Calculated properties

Compound	Symmetry	Case	Functional	Result
tetragonal MgHfZrZn	P4mm, #99	-	GGA-PBEsol	(ρλ)_ab 10.45 10⁻¹⁶ Ω m²; c-axis resistivity–mean free path product 28.56 10⁻¹⁶ Ω m²; Poisson's ratio from the Hill-averaged bulk and shear moduli 0.274; speed of sound (longitudinal, polycrystalline) 4.237 km/s; transverse acoustic velocity v<sub>T</sub> in polycrystalline form 2.363 km/s; Θ<sub>D</sub> (elastic) 290.2 K
hexagonal BaAgGe	P-6m2, #187	-	r2SCAN meta-GGA	(ρλ)_ab 12.98 10⁻¹⁶ Ω m²; c-axis resistivity–mean free path product 51.90 10⁻¹⁶ Ω m²
D022 VNi3	I4/mmm	-	GGA-PBEsol	(ρλ)_ab 12.05 10⁻¹⁶ Ω m²; c-axis resistivity–mean free path product 11.42 10⁻¹⁶ Ω m²
tetragonal CaPdN	P4/mmm, #123	-	GGA-PBEsol	(ρλ)_ab 66.05 10⁻¹⁶ Ω m²; c-axis resistivity–mean free path product 4.294 10⁻¹⁶ Ω m²
BaZnCu	P-6m2	-	r2SCAN+D3(BJ)-ATM	(ρλ)_ab 12.75 10⁻¹⁶ Ω m²; c-axis resistivity–mean free path product 15.99 10⁻¹⁶ Ω m²
tetragonal TaAgAl	I4mm, #107	-	SOGGA	(ρλ)_ab 14.98 10⁻¹⁶ Ω m²; c-axis resistivity–mean free path product 14.83 10⁻¹⁶ Ω m²
trigonal La<sub>3</sub>As<sub>2</sub>S	P-3m1, #164	-	GGA-PBEsol	(ρλ)_ab 23.93 10⁻¹⁶ Ω m²; c-axis resistivity–mean free path product 27.41 10⁻¹⁶ Ω m²; Poisson's ratio from the Hill-averaged bulk and shear moduli 0.260; speed of sound (longitudinal, polycrystalline) 4.700 km/s; transverse acoustic velocity v<sub>T</sub> in polycrystalline form 2.676 km/s; Θ<sub>D</sub> (elastic) 294.5 K
tetragonal RhCu<sub>2</sub>In	I-4m2, #119	cell parameters taken from RhZn<sub>2</sub>In	r2SCAN meta-GGA	(ρλ)_ab 12.70 10⁻¹⁶ Ω m²; c-axis resistivity–mean free path product 7.629 10⁻¹⁶ Ω m²
tetragonal ZrRuIrSi<sub>2</sub>	I-4m2, #119	-	GGA-PBEsol	(ρλ)_ab 16.39 10⁻¹⁶ Ω m²; c-axis resistivity–mean free path product 10.17 10⁻¹⁶ Ω m²; Poisson's ratio from the Hill-averaged bulk and shear moduli 0.297; speed of sound (longitudinal, polycrystalline) 6.054 km/s; transverse acoustic velocity v<sub>T</sub> in polycrystalline form 3.255 km/s; Θ<sub>D</sub> (elastic) 435.9 K
tetragonal GeTi<sub>2</sub>SiSb<sub>2</sub>	P-4m2, #115	-	GGA-PBEsol	(ρλ)_ab 12.77 10⁻¹⁶ Ω m²; c-axis resistivity–mean free path product 46.03 10⁻¹⁶ Ω m²; Poisson's ratio from the Hill-averaged bulk and shear moduli 0.179; speed of sound (longitudinal, polycrystalline) 5.969 km/s; transverse acoustic velocity v<sub>T</sub> in polycrystalline form 3.734 km/s; Θ<sub>D</sub> (elastic) 468.1 K
rhombohedral PtRh	R-3m, #166	-	GGA-PBEsol	(ρλ)_ab 3.516 10⁻¹⁶ Ω m²; c-axis resistivity–mean free path product 3.391 10⁻¹⁶ Ω m²
trigonal YScZr	P3m1, #156	-	BEEF-vdW	(ρλ)_ab 12.15 10⁻¹⁶ Ω m²; c-axis resistivity–mean free path product 27.06 10⁻¹⁶ Ω m²
NbHfC	P3m1	-	r2SCAN meta-GGA	(ρλ)_ab 8.751 10⁻¹⁶ Ω m²; c-axis resistivity–mean free path product 8.965 10⁻¹⁶ Ω m²
tetragonal ScGeTe	P4/nmm, #129	-	GGA-PBEsol	(ρλ)_ab 10.60 10⁻¹⁶ Ω m²; c-axis resistivity–mean free path product 20.51 10⁻¹⁶ Ω m²; Poisson's ratio from the Hill-averaged bulk and shear moduli 0.242; speed of sound (longitudinal, polycrystalline) 4.600 km/s; transverse acoustic velocity v<sub>T</sub> in polycrystalline form 2.683 km/s; Θ<sub>D</sub> (elastic) 319.8 K
tetragonal ScAu<sub>3</sub>Al<sub>2</sub>	P4/mmm, #123	-	GGA-PBEsol	(ρλ)_ab 10.23 10⁻¹⁶ Ω m²; c-axis resistivity–mean free path product 13.69 10⁻¹⁶ Ω m²; Poisson's ratio from the Hill-averaged bulk and shear moduli 0.396
tetragonal V<sub>2</sub>AuCu	P4/mmm, #123	-	r2SCAN meta-GGA	(ρλ)_ab 5.942 10⁻¹⁶ Ω m²; c-axis resistivity–mean free path product 15.78 10⁻¹⁶ Ω m²